DFT results

reaction Mo((CH3)3CN)(N(CH3)2)2* → Mo((CH3)3CN)(N(CH3)2)* + N(CH3)2* on Mo(321)
functional: harmonic transition-state theory on optB88-vdW//rev-vdW-DF2
remark: the same calculation in rev-vdW-DF2 missed its lab check on barriers
lg(k_fwd/s⁻¹) at 200 °C: 10.0
lg(k_fwd/s⁻¹) at 300 °C: 10.5
lg(k_fwd/s⁻¹) at 400 °C: 10.9

amorphous In-Zn-O with In:Zn = 1:5, Zn atom (with a share of the trapped electrons; neighbours O at 1.97, 1.99 and 2.00 Å; nearest metal Zn at 2.61 Å; 2.11 Å from the defect) at an O vacancy (charge 0; the missing O was bonded to 4 Zn; nearest metals Zn at 1.4 Å, Zn at 1.7 Å, Zn at 2.1 Å, Zn at 2.5 Å and Zn at 3.6 Å)
functional: HSE06 ΔSCF on r2SCAN geometries
remark: not checked against measurements; a learned potential made the glass
zinc 2p core-level binding energy minus its mean value in the film without defects: 0.25 eV

amorphous WO3 with 4.1 OH per nm² (a model of tungsten's native oxide), carrying the product of O-H* + MoO2Cl2 → O-MoO2Cl* + HCl, reaction MoO2Cl* + H2 → MoHOCl(OH)*, 1.46 nm² periodic slab model
functional: r2SCAN+rVV10
remark: one patch of a glass that a learned potential made; the precursor's own reaction is doubtful
H–O bond length of the newly formed bond in the product: 0.97 Å
Mo–H bond length of the newly formed bond in the product: 1.68 Å

amorphous In-Ga-Zn oxide (In:Ga:Zn = 5:1:6), O atom (bonded to 3 In and 1 Zn; 2.68 Å from the defect) at interstitial H (charge -1; as H on metal; nearest metals In at 1.8 Å, Zn at 2.2 Å, Zn at 2.5 Å, Zn at 3.2 Å and In at 3.3 Å)
functional: DFT-r2SCAN
remark: such values missed their lab check; a learned potential made the glass; usually not the lowest form at this charge
¹⁷O C_Q: 2.23 MHz
EFG asymmetry parameter η: 0.50

Mo2N in I41/amd, freestanding 0.4-nm-thick (001)-oriented thin film, 6 atomic layers, 300 K, current along the less conductive in-plane <100> axis
functional: RPBE on rescaled r2SCAN geometries
remark: not checked against measurements
ballistic conductance per unit width for a Fermi level shift of -0.2 eV: 1.77 G₀/nm
ballistic conductance per unit width for a Fermi level shift of -0.1 eV: 1.36 G₀/nm
ballistic conductance per unit width for a Fermi level shift of +0.1 eV: 2.36 G₀/nm
ballistic conductance per unit width for a Fermi level shift of +0.2 eV: 2.47 G₀/nm

gaseous NbMe3, name: trimethylniobium
functional: PBE0-D3(BJ)//ωB97X-D3(BJ)
remark: not checked against measurements
vertical IP: 6.93 eV
adiabatic ionization energy: 6.36 eV
VEA: 0.47 eV
AEA: 0.72 eV
anion VDE: 0.96 eV

splitting of surface-bound Ta(NH3)Cl2 into surface-bound TaCl2 and NH3 on the nitrogen-terminated (10-11) face of the epsilon phase of TaN
functional: rev-vdW-DF2
remark: the barrier may be too low, as DFT didn't follow the whole path
length of the breaking Ta-N bond in the transition state: 2.91 Å
absolute value of the transition-state imaginary frequency, frozen slab: 83 cm^-1
q_Bader(ads) at the TS: 0.42 e
ZPE(TS) − ZPE(reactant state): -0.03 eV

Ca-doped α-PbO2-type TiO2 (1 Ca_Ti + 1 V_O per 12 f.u.), lowest-energy configuration found, zero stress
functional: r2SCAN+rVV10
remark: this method missed its lab check; the rutile cell is partly reconstructed; the rutile cell can't hold a distortion that may lower it; the α-PbO2-type cell is partly reconstructed; these methods wrongly put other TiO2 phases below rutile; the α-PbO2-type cell's phonons weren't tested
E − E_rutile: -47.2 meV per formula unit

atomic H adsorbed on amorphous Al2O3 with 7.2 F per nm², adsorbate density 0.90 nm^-2
functional: RPBE-D3//r2SCAN+rVV10
remark: not checked against measurements; one small patch, and a learned potential made the glass; the surface is metastable, as it has a lower form
Ead (negative values indicate attraction to the surface): -0.91 eV
binding energy relative to ½ H2 (negative = more stable than ½ H2): 1.38 eV

Al in Fm-3m, free-standing 0.69 nm thick (111) film, 3 atomic layers, with 7.3 F atoms/nm² adsorbed in an ordered layer on the top face
functional: PBEsol on rescaled r2SCAN geometries
remark: partly reconstructed from the ideal cut
electronic density of states D(EF) per atom of the conducting material: 0.461 states/(eV atom)

lone Li adatom on a suspended 1H-MoS2 sheet, one layer thick, strained 2% in biaxial tension, with two nearest S vacancies on opposite surfaces
functional: r2SCAN+rVV10
remark: not checked against measurements; the path crosses beside the opening
barrier to cross the sheet from its landing position: 4.14 eV

monoclinic HfO2 in P21/c, Ru interstitial, N↑ − N↓ equivalent to 0 μB at q = 0 and 1 μB at q = -1, higher-lying local minimum at q = -1
functional: DD-r2SCAN
remark: one charge is never the lowest (negative U)
acceptor level (−/0) above Ev: 6.01 eV
acceptor level (−/0) below Ec: 0.57 eV

low-density a-InGaZnO4 model with ρ = 4.75 g·cm⁻³, Zn atom (neighbours O at 1.83, 1.90 and 2.06 Å; nearest metal In at 2.86 Å), undefected host, quenched structure no. 6
functional: HSE06 ΔSCF on r2SCAN geometries
remark: not checked against measurements; a learned potential made the glass
zinc 2p core-level binding energy minus its mean value in the film without defects: 0.52 eV

gas-phase dissociation Al(iPr)Cl → AlCl + iPr
functional: CCSD(T)//ωB97X-D3(BJ)
remark: not checked against measurements
D_0: 1.04 eV

gas-phase dissociative electron attachment e⁻ + Si2 → Si⁻ + Si, parent molecule: disilicon
functional: PBE0-D3(BJ)//ωB97X-D3(BJ)
remark: not checked against measurements
0 K thermochemical limit for the reaction: 1.90 eV

free-standing rock-salt (Fm-3m) MgO(210) slab with 16 cation layers, 2×1 surface unit cell, area 39 Å², HF adsorbed on both sides, 2 on each
functional: r2SCAN+rVV10
remark: not checked against measurements
surface energy per unit area (mean of both faces, relative to the crystal and free HF at 0 K): -0.26 J/m^2
energy relative to the bulk rock salt (Fm-3m) phase and free HF at 0 K: -40.3 meV per cation
E_ads per HF on the clean slab (negative if exothermic): -2.842 eV

Sb_3 cluster on α-cristobalite SiO2(101) with 4.9 single silanols per nm², energetically preferred flat adsorption geometry
functional: r2SCAN+rVV10
remark: the flat form isn't level
minimum Sb-Sb interatomic distance in the cluster: 2.69 Å
shortest bond length to surface H: 2.93 Å
Q_Bader of the cluster: 0.10 e
Hirshfeld-partitioned net spin moment on the supported cluster: 0.9 μB
metal–support adhesion energy of the whole cluster, with the free cluster held in its adsorbed shape (positive if bound): 0.53 eV

gas-phase dissociative ionization e⁻ + ZnMe(OMe) → Zn(OMe) + CH3⁺ + 2 e⁻
functional: ωB97M-V//ωB97X-D3(BJ)
remark: not checked against measurements
0 K thermochemical limit for the reaction: 12.99 eV

Ir3La in R-3m, relaxed using the r2SCAN functional
functional: PBEsol + Boltzmann transport with a constant mean free path
remark: the same calculation in r2SCAN missed its lab check
apparent carrier density 1/(e·abs(⟨RH⟩)) at 295 K: 3.96 ×10²² cm⁻³
Hall mobility μH at 295 K per nanometer of mean free path: 0.965 cm2/V·s

V in Im-3m
functional: PBEsol + Boltzmann transport
remark: the phonons aren't converged; the mean free path is too short for Boltzmann transport to be reliable
phonon-limited electrical resistivity at 295 K: 23.0 uOhm cm
phonon-limited electrical resistivity at 373 K: 29.5 uOhm cm
phonon-limited electrical resistivity at 673 K: 52.5 uOhm cm

AlN in P63mc, γ-line for a rigid shift of 1/3[-12-10] on the (10-10) plane, slip between the closely spaced atomic planes, d = 0.90 Å
functional: HSE06 on r2SCAN geometries
remark: not checked against measurements
γ_usf, relaxed parallel as well as perpendicular to the slip plane: 3858 mJ/m²

fluorinated bixbyite In2O3(111), with 3.4 bridging F per nm², surface In atom (bonded to 5 O and F; 1.3 Å below the surface's top heavy atom; one of 3 alike)
functional: PBEsol ΔSCF on r2SCAN+rVV10 geometries
remark: its lab check passed, but had no case like this
In 3d5/2 chemical shift referenced to the substrate's own In 3d5/2 line: 0.27 eV

aqueous reaction CH3COOH + In(OH)2(PH2)(H2O) → In(OH)2(OC(O)(CH3))(H2O) + PH3, undissociated solutes at 1 mol L⁻¹ in pure water, no explicit solvent molecules
functional: ωB97M-V/C-PCM//B3LYP-D4
remark: checked against only a few measurements
free-energy change ΔG from reactants to products at 25 °C: 0.9 kJ mol⁻¹

an extra La atom in phosphosilicate glass with one P to eight Si, mean over cells' lowest sites
functional: DD-PBE0 on r2SCAN geometries
remark: not checked against measurements; the glass is a bond-switching model
transition level (+/3+) above Ev: 4.86 eV
donor level (0/+) above Ev: 6.83 eV

two-atom system of uncharged As and Ba in free space, pair energy minus the sum of the isolated-atom energies, lowest state found
functional: scalar-relativistic MP2
remark: not checked against measurements
energy relative to the separated atoms at R = 0.7 Å: 889.2 eV
energy relative to the separated atoms at R = 0.8 Å: 538.1 eV
energy relative to the separated atoms at R = 0.9 Å: 336.3 eV
energy relative to the separated atoms at R = 1 Å: 219.5 eV
energy relative to the separated atoms at R = 1.1 Å: 147.8 eV
energy relative to the separated atoms at R = 1.2 Å: 101.0 eV

2L BN (parallel stacking, Ab Bc → Ab Ca sliding), out-of-plane pressure of 4 GPa, stacking labeled bottom to top, anions in uppercase
functional: r2SCAN+rVV10
remark: this method missed its lab check
FK-model width of a shear domain boundary: 4.76 nm

Ru(0001) + (2×2)-O_hcp at θ = 1/4, reaction RuCp2 → C10H9Ru* + H* (by C-H scission, on the surface's metal atoms; RuCp2 = bis(cyclopentadienyl)ruthenium), 1.01 nm² periodic slab model
functional: r2SCAN+rVV10
remark: this method missed its lab check on barriers
activation energy Ea referenced to the adsorbed state: 0.34 eV
energy of the transition state with respect to the separated reactants: -0.76 eV

clean (10-10) surface of InN, reaction B(C2H5)3(g) → B(C2H5)2* + C2H5* (dissociative adsorption; B(C2H5)2 goes to the N atom and C2H5 to the In atom) at two bonded surface atoms (bare In and bare N), 1.61 nm² simulation cell
functional: HSE06-D3(BJ)//r2SCAN+rVV10
remark: not checked against measurements
adsorption energy prior to reaction, negative for binding: -2.01 eV
E(product) − E(separated reactants): -3.10 eV

gas-phase dipolar dissociation e⁻ + BiS → Bi⁺ + S⁻ + e⁻
functional: ωB97M-V//ωB97X-D3(BJ)
remark: not checked against measurements; an atom's spin-orbit lowering may be too small
0 K thermochemical limit for the reaction: 8.39 eV

first intermediate in the aqueous cleavage of the Si-N bond of Si(NH2)2-NH in the ring Si(NH2)2NH(SiH2NH)3 (a cluster model of silicon nitride) by HF, 3 further explicit waters, etchant at 1 mol/L, associative path; at this point: adduct
functional: B3LYP-D4/C-PCM
internuclear distance of the scissile Si–N bond to the leaving group: 1.735 Å
Si-F bond length (entering group): 1.754 Å
angle between the newly formed bond and the leaving-group bond: 89 °

one fluorine atom introduced into the amorphous Ti35Al15N50 structure, in one cell, at the most stable site, with nearby atoms Al 1.84, Ti 2.15, Ti 2.35, Ti 2.47 Å away, without zero-point energy
functional: PBEsol on rescaled r2SCAN geometries
remark: not checked against measurements; a learned potential made the glass
E_sol (most stable site, per atom, vs. F2 gas): -4.66 eV

surface step BH3* + Cl* → BH2* + HCl* on the (0001) face of cobalt
functional: rev-vdW-DF2
remark: not checked against measurements
ΔE_rxn (species adsorbed separately): 1.89 eV